{"compound": "the reaction Co(CO)4* → Co(CO)3* + CO* on Co/Si-terminated CoSi(100) precovered with 20.5 Co per nm²", "system": "1.17 nm² cell", "method": "harmonic transition-state theory on RPBE//rev-vdW-DF2", "remark": "an adsorbed state may be short-lived; it may split as it lands; may be too fast, as any rise to the separated fragments isn't counted", "log10 of the forward rate constant in s⁻¹ (200 °C)": 12.5, "log10 of the forward rate constant in s⁻¹ (300 °C)": 12.6, "log10 of the forward rate constant in s⁻¹ (400 °C)": 12.6}
{"compound": "Ru2Al3", "space_group": "I4/mmm", "system": "Ar trapped at a vacancy of Ru, Ar next to 9 Al and 5 Ru", "method": "RPBE on rescaled r²SCAN geometries", "remark": "not checked against measurements; the small cell strains the interstitial, raising its energy", "binding energy of interstitial Ar to the vacancy (positive if they attract, without zero-point energy) [eV]": 4.92, "binding energy of interstitial Ar to the vacancy (positive if they attract, with zero-point energy from r2SCAN) [eV]": 4.94}
{"compound": "N vacancy in the near-interface region of Si3N4 on polar-face GaN", "system": "1.4 Å into the amorphous Si3N4 from interface 2, the N face, (000-1), of GaN against Si3N4", "method": "HSE", "remark": "one site in one model; a metastable level; this method missed its lab check", "transition level above valence band of GaN (0/-1) [eV]": 2.20}
{"compound": "diamond cubic Si", "space_group": "Fd-3m", "system": "As on Si's site next to Sb on Si's site, net spin 0 μB at charge +2 and 1 μB at charge +1", "method": "DD-r²SCAN", "remark": "the pair isn't bound at some charges; such values missed their lab check", "emission width at 0 K (electron capture at charge +2) [eV]": 0.06, "emission width at 0 K (hole capture at charge +1) [eV]": 0.13}
{"compound": "trimolybdenum silicide (Mo3Si)", "space_group": "Pm-3n", "system": "S in an interstitial position (S(i)), most stable site, S taken from H2S with release of H2", "method": "r²SCAN+rVV10 on rescaled r²SCAN geometries", "remark": "not checked against measurements", "solution energy (without zero-point energy) [eV]": 5.76, "solution energy (with zero-point energy from r2SCAN) [eV]": 5.70}
{"compound": "aluminum cluster (n = 3) on a bare RuAl(110) substrate", "system": "lowest form found, unreacted with the surface", "method": "r²SCAN+rVV10", "remark": "this method missed its lab check; the program warned about an electronic state; the slab's magnetism may be an artefact", "binding energy per atom against isolated adatoms (positive if bound) [eV]": 0.04, "energy to detach one atom as an isolated adatom [eV]": 0.06, "energy per atom relative to the bulk metal [eV]": -0.84, "binding energy per atom against free atoms (positive if bound) [eV]": 4.58}
{"compound": "amorphous Ga-Zn oxide (Ga:Zn = 1:5)", "system": "O atom (bonded to 4 Zn; 3.77 Å from the defect) at an O vacancy (charge 0; the missing O was bonded to 2 Ga and 1 Zn; nearest metals Ga at 1.6 Å, Ga at 1.8 Å, Zn at 2.5 Å, Zn at 3.0 Å and Zn at 3.4 Å)", "method": "LAK on r²SCAN geometries", "remark": "such values missed their lab check; a learned potential made the glass; the sign means little, as η is near 1", "quadrupole coupling C_Q of ¹⁷O [MHz]": -2.66}
{"compound": "Al(111) (clean surface)", "system": "N atom (bonded to 2 C and Zr; one of 2 alike) of intact adsorbed Zr(NMe2)4, coverage 0.91 per nm²", "method": "RPBE ΔSCF on r²SCAN+rVV10 geometries", "remark": "its lab check passed, but had no case like this; the hole is probably overscreened in this small cell; a charge-transfer final state, so the main line may lie higher", "core-level N 1s binding energy (from the Fermi level, calibrated to one measured line) [eV]": 398.45}
{"compound": "Ge:Zn (Fd-3m, 3.12 at.% substitutional, N_Zn = 1.4×10²¹ cm⁻³)", "system": "periodic array of neutral dopants, at the undoped r2SCAN lattice, no spin-orbit coupling, conduction band edge taken at L", "method": "r²SCAN", "remark": "not checked against measurements", "shift on doping of the lowest level into which the valence band edge splits [eV]": -0.949, "spectral weight of the lowest level into which the valence band edge splits [%]": 9, "shift on doping of the second-lowest level into which the valence band edge splits [eV]": 0.321, "spectral weight of the second-lowest level into which the valence band edge splits [%]": 89}
{"compound": "monoclinic gallium oxide", "system": "Zr replacing Ga adjacent to Be replacing Ga (Zr(Ga)–Be(Ga)), charge +1, spin 1/2, on the Ga site with 4 O at a mean 1.84 Å and the Ga site with 6 O at a mean 2.00 Å, about C1 symmetry, nucleus: Be with 4 O at 1.60 to 1.87 Å, part of the defect, 1.87 Å from the atom with the most spin", "method": "PBEsol on HSE06 geometries", "isotropic ⁹Be hyperfine coupling a [MHz]": 2.58, "axial ⁹Be hyperfine coupling b (A∥ = a + 2b) [MHz]": -0.76, "quadrupole coupling eQVzz/h of ⁹Be [MHz]": 0.79, "net spin on the atom (in its Voronoi cell) [electrons]": -0.007}
{"compound": "Ru(0001), with a quarter layer of O in hcp hollows (2×2)", "system": "surface Ru atom (bonded to 9 Ru, and to N of the adsorbate; 1.1 Å below the adsorbate-free surface's top heavy atom) beside reacted SiH2(NHtBu)2 (split into C8H20N2Si (on O and Ru) and 2 × H (on Ru)), coverage 0.57 per nm²", "method": "r²SCAN on r²SCAN+rVV10 geometries", "remark": "other products may be lower", "Bader charge of Ru (ground state) [e]": 0.14, "Bader charge of Ru (with the core hole, counting its charge) [e]": -0.17}
{"compound": "gallium nitride (GaN)", "system": "Ag replacing Ga (Ag(Ga)), charge +1, spin 3/2, about C3v symmetry, nucleus: Ga with 4 N at 1.93 to 1.95 Å, 3.24 Å from the atom with the most spin, mean of 6 alike", "method": "HSE", "quadrupole coupling eQVzz/h of ⁶⁹Ga [MHz]": 9.57, "field-gradient asymmetry η": 0.48, "net spin on the atom (in its Voronoi cell) [electrons]": -0.001, "net s spin on the atom (in its PAW sphere) [electrons]": -0.004, "net p spin on the atom (in its PAW sphere) [electrons]": -0.005, "net d spin on the atom (in its PAW sphere) [electrons]": 0.008}